Calculated properties

Crystal	Symmetry	System	Functional	Remark	Result
bare TiN(100)	-	surface Ti atom (bonded to 5 N, and to P of the adsorbate; 0.1 Å below the adsorbate-free surface's top heavy atom) beside intact adsorbed PH3, coverage 0.86 per nm²	r2SCAN on r2SCAN+rVV10 geometries	-	atoms-in-molecules (AIM) charge on Ti in the ground state 1.79 e; Q$_{Bader}$ of Ti (final state, incl. core-hole charge) 1.41 e
pristine C54 TiSi$_{2}$(001)	-	surface Ti atom (bonded to 4 Si, and to O of the adsorbate; 0.2 Å above the adsorbate-free surface's top heavy atom) beside reacted O3 (split into 3 × O (on Si and Ti)), surface coverage 0.64 nm⁻²	r2SCAN on r2SCAN+rVV10 geometries	the thin slab distorts; the surface is metastable, as it has a lower form; other products may be lower	atoms-in-molecules (AIM) charge on Ti in the ground state 1.49 e; Q$_{Bader}$ of Ti (final state, incl. core-hole charge) 1.09 e
anatase titanium dioxide	#141	interstitial H atom (H$_\text{i}$), charge +1, atom: Ti with 6 O at 1.90 to 2.18 Å, 2.6 Å from the defect	r²SCAN	-	QTAIM atomic charge of Ti in the ground state 2.32 e; shift in the QTAIM atomic charge of Ti from its value in the defect-free crystal -0.01 e